When a C atom (in C6H16NSi; bonded to H, N and 2 C; one of 2 alike) of reacted SiH3(NiPr2) (split into C6H16NSi (on O) and H (on Hf)) on clean monoclinic HfO2(-111) surface (adsorbed at an areal density of 0.76/nm²) is calculated with PBEsol ΔSCF on r2SCAN+rVV10 geometries (remark: not checked against measurements; other products may be lower), the core-level C 1s binding-energy shift (relative to C bonded to H, N and 2 C in gaseous SiH3(NiPr2)) is -0.29 eV.
We ran HSE06 on r2SCAN geometries on a Zn atom (bonded to 4 O; 3.10 Å from the defect) at interstitial H (charge +1; as a hydroxyl; nearest metals Zn at 2.4 Å, Ga at 2.5 Å, Ga at 2.5 Å, In at 2.7 Å and In at 2.8 Å) in amorphous phase of In-Ga-Zn-O with 1:4:1 cation stoichiometry (remark: such values missed their lab check; a learned potential made the glass) and found that its quadrupole coupling C_Q of ⁶⁷Zn is 22.9 MHz.
When the Cd–Cd complex (CdGa–CdGa) in wurtzite gallium nitride (P63mc, no. 186) (charge +1, spin 3/2, about C1 symmetry, nucleus: Ga with 4 N at 1.94 Å, 3.86 Å from the atom with the most spin) is calculated with r2SCAN on HSE06 geometries, the quadrupole coupling eQVzz/h of ⁶⁹Ga is 6.79 MHz and the net spin on the atom (in its Voronoi cell) is -0.003 electrons.
When an N atom (bonded to 2 C and Hf; one of 2 alike) of intact adsorbed Hf(NMe2)4 on hydroxylated wurtzite ZnO(0001), with 5.6 bridging OH per nm² (coverage 0.92 per nm²) is calculated with r2SCAN ΔSCF on r2SCAN+rVV10 geometries (remark: not checked against measurements; the slab has an unscreened polarization field; a bond of the surface opens), the core-level N 1s binding-energy shift (relative to N bonded to 2 C and Hf in gaseous Hf(NMe2)4) is -2.65 eV, the initial-state part of the N 1s shift (relative to N bonded to 2 C and Hf in gaseous Hf(NMe2)4) is -1.68 eV and the final-state (screening) part of the N 1s shift (relative to N bonded to 2 C and Hf in gaseous Hf(NMe2)4) is -0.97 eV.
When C/Pt(111) at 0.25 ML coverage is calculated with r2SCAN+rVV10 (remark: the program warned about an electronic state; the added element's arrangement is assumed), the d-band centre of top-layer Pt relative to the Fermi level is -2.78 eV.
We ran r2SCAN+rVV10 on a surface N atom (bonded to 5 Ti, and to Zn of the adsorbate; level with the adsorbate-free surface's top heavy atom) beside intact adsorbed ZnMe2 on bare TiN(100) surface (adsorbed at an areal density of 0.86/nm²) and found that its shortest bond length N-Ti is 2.11 Å, its longest bond length N-Ti is 2.18 Å and its bond length N-Zn (to the adsorbate) is 2.07 Å.
When Ru (Fm-3m) (in biaxial tension in (100), equal strains in the plane, free along its normal) is calculated with RPBE (remark: past the first instability in r2SCAN), the mean in-plane true stress (at 13% biaxial strain) is 29.5 GPa and the mean in-plane true stress (at 14% biaxial strain) is -8.95 GPa.
We ran HSE06-D3(BJ) on the band of the bend of OH bonded to Si (mixed with the Si-O stretch of OH bonded to Si; one mode per cell) at the reacting site after the step O-HfBr3* + H2S → O-HfBr2(SH)* + HBr (earlier: HfBr4 binds at O-H and loses Br as HBr) on OH-terminated α-cristobalite SiO2(101) with 4.9 single Si-OH groups per nm² (cell area 1.6 nm²) (remark: such values missed their lab check in r2SCAN+rVV10; the product may have lower forms) and found that its harmonic wavenumber is 1022 cm-1.
When an ordered monolayer of the sulfonic acid C4H10O3S (R-SO3H → RSO3* + ½ H2, R = butyl) on Cu(100) (clean surface) (1-molecule cell, 3.94 molecules/nm²) is calculated with rev-vdW-DF2 (remark: this kind of calculation missed its lab check), the monolayer thickness (from the uncoated surface's top atom to the molecules', not counting H) is 6.6 Å.
We ran ωB97X-D3(BJ) on the gas-phase reaction Hf(CH3O)(MeCp)2(CH3) + cyclo[OSiH2OSiH2OSiH2] → Hf(OSiH2OSiH2OSiH2(cyclo[C(CH3)CHCHCHCH]))(CH3O)(MeCp)(CH3) (second reactant: a molecular model of a siloxane ring of three Si; surface modeled: silica) and found that its Hf-C distance (broken bond, in the product) is 3.78 Å, its Hf-C Mayer bond order (broken bond, in the product) is 0.05, its Hf-O distance (new bond in the product) is 1.98 Å, its Hf-O Mayer bond order (new bond in the product) is 0.88, its Si-C distance (new bond in the product) is 1.91 Å and its Si-C Mayer bond order (new bond in the product) is 0.85.
We ran HSE06 ΔSCF on r2SCAN+rVV10 geometries on an O atom (in C4H11O3Si; bonded to C and Si; accepting an H bond from O) of the adsorbed product of the step O-Si(OEt)3* + H2O → O-Si(OH)(OEt)2* + EtOH (earlier: Si(OEt)4 binds at O-H and loses OEt as EtOH) on amorphous InGaZnO4 with 6.9 OH groups/nm² (adsorbed at an areal density of 0.86/nm²) (remark: not checked against measurements; one small patch, and a learned potential made the glass; the surface is metastable, as it has a lower form; the product may have lower forms) and found that its core-level O 1s binding-energy shift (relative to O bonded to C and Si in gaseous Si(OEt)4) is -0.80 eV.
When La-doped m-ZrO2 (P21/c), 6.25 cat% La, with 1.56% compensating O vacancies (epitaxially strained to the (001) plane of the polar phase at +2% biaxial strain, in its own lowest-energy orientation, single Zr30La2O63 SQS) is calculated with r²SCAN (remark: not checked against measurements), the energy relative to the polar Pca21 film is -49.6 meV per formula unit.
We ran r²SCAN on Mn substituting for Al at the coincidence interface of Al-terminated θ-CuAl2(001) with Ta-terminated WC-type TaN(0001) (substituting on the most compressed Al site, one solute atom per 1.08 nm², matched at 3:15 surface cells, rotated by 15°, TaN strained by 0.1% and -3.7%) (remark: not checked against measurements; an idealized interface, with no sites tried inside the TaN) and found that its segregation energy from a substitutional site in bulk CuAl2 (negative if bound) is -0.25 eV.
When the reaction SiCl3* → SiCl2* + Cl* (further dissociation; following Si2Cl6 → SiCl3* + SiCl3*; the grafted Si is bonded to one O of the surface; SiCl3 = trichlorosilyl) on bare (101) surface of anatase TiO2 (1.16 nm² surface cell) is calculated with rev-vdW-DF2//r2SCAN+rVV10 (remark: not checked against measurements; other bonds change too), the activation barrier (from the start of the path) is 1.53 eV and the reverse barrier is 1.44 eV.
When the vapor-phase exchange reaction of RhCl3 with SiH3N(CH3)2 yielding Rh(N(CH3)2)Cl2 and SiH3Cl is calculated with ωB97X-D3(BJ) (remark: a ground state's spin is unsure), the activation entropy at 298 K and 1 bar (from separated reactants, triplet path) is -185.3 J/(mol K) and the zero-point contribution to the activation enthalpy (from separated reactants, triplet path) is 6.1 kJ/mol.
We ran harmonic transition-state theory on r2SCAN+rVV10//rev-vdW-DF2 on Al(CH3)2* + ZrBr4* → Al(CH3)2Br* + ZrBr3* over Al-terminated ZrAl3(110) in the D0_23 structure (remark: the same calculation in rev-vdW-DF2 missed its lab check on barriers) and found that its log10 of the forward rate constant in s⁻¹ (200 °C, per site at unit coverages) is 4.9, its log10 of the forward rate constant in s⁻¹ (300 °C, per site at unit coverages) is 6.2, its log10 of the forward rate constant in s⁻¹ (400 °C, per site at unit coverages) is 7.1 and its log10 of the backward rate constant in s⁻¹ (300 °C, per site at unit coverages) is 9.6.
When Y migration by the vacancy mechanism in Ni2Si (Pnma) (on Ni's site, paired with a vacancy of Ni, axes b < a < c) is calculated with r²SCAN, the Bader charge of Y (in the lowest state) is 1.54 e, the magnetic moment of Y (in the lowest state) is 0 μB, the relaxation volume (in the lowest state) is 12.7 Å³, the shortest Y-Ni distance (in the lowest state) is 2.64 Å and the shortest Y-Si distance (in the lowest state) is 2.68 Å.
We ran PW6B95-D3(BJ)//ωB97X-D3(BJ) on the initial complex of TiH3I with SiH4 on the gas-phase ligand-exchange pathway to TiH4 + SiH3I (spin-zero state) (remark: not checked against measurements) and found that its enthalpy at 298 K relative to the separated reactants is -45.2 kJ/mol.
When a Ga atom (bonded to 4 O; 3.49 Å from the defect) at interstitial H (charge -1; as a hydroxyl; nearest metals Ga at 2.3 Å, Zn at 2.5 Å, In at 2.6 Å, Ga at 3.1 Å and In at 3.1 Å) in amorphous In-Ga-Zn oxide (In:Ga:Zn = 2:3:1) is calculated with HSE06 on r2SCAN geometries (remark: such values missed their lab check; a learned potential made the glass; metals trap two of the electrons, and in HSE06 such forms are almost never as stable as charge +1; includes a lasting rearrangement of the glass), the quadrupole coupling C_Q of ⁷¹Ga is 25.6 MHz.
When an O vacancy with added H near the interface of Al2O3 on As-terminated In0.5Ga0.5As(001) (2.8 Å into the amorphous Al2O3 from interface 1, the upper As-terminated (001) face of In0.5Ga0.5As against Al2O3) is calculated with r²SCAN (remark: one site in one model; one charge is only metastable; the glass itself may hold the carrier; includes a wider rearrangement of the stack; the same calculation in HSE06 missed its lab check), the transition level above valence band of In0.5Ga0.5As (+1/-1) is 0.49 eV.
When gaseous ZrF2(NMe2)2 (name: bis(dimethylamido)difluorozirconium) is calculated with binary-encounter-Bethe (BEB) theory on G0W0 levels//ωB97X-D3(BJ) (remark: not checked against measurements), the electron-impact ionization rate coefficient (Maxwellian electrons, kT = 2 eV) is 5.8e-16 m³/s, the electron-impact ionization rate coefficient (Maxwellian electrons, kT = 3 eV) is 4.3e-15 m³/s, the electron-impact ionization rate coefficient (Maxwellian electrons, kT = 5 eV) is 2.8e-14 m³/s and the electron-impact ionization rate coefficient (Maxwellian electrons, kT = 10 eV) is 1.5e-13 m³/s.
We ran RPBE//rev-vdW-DF2 on H2O* decomposition to OH* + H* over Mo(110) in the presence of coadsorbed ethylcyclopentadienyl (EtCp) at 2.3 nm⁻² (surface cell area 1.75 nm²) (remark: the clean surface's cell may differ in width) and found that its energy of the transition state less that on the clean surface, both relative to the gas is 0.50 eV.
We ran r2SCAN-D4/SMD//B3LYP-D4 on the aqueous reaction CH3C(O)OOH + H12Si6 (SMILES [SiH2]1[SiH2][SiH2][SiH2][SiH2][SiH2]1) → CH3COOH + H12OSi6 (SMILES O1[SiH2][SiH2][SiH2][SiH2][SiH2][SiH2]1) (undissociated species, c = 1 mol/L, pure H2O as implicit solvent only) (remark: checked against only a few measurements) and found that its Gibbs energy of reaction at 25 °C is -458.3 kJ/mol.
When an O atom (bonded to 2 Ga and 1 Zn at 1.82 to 1.93 Å) (the higher in coupling of 2 such) in amorphous In-Ga-Zn oxide (In:Ga:Zn = 1:2:1) (defect-free, quenched sample 7) is calculated with r2SCAN with semicore states (remark: such values missed their lab check; a learned potential made the glass), the quadrupole coupling C_Q of ¹⁷O is 5.45 MHz.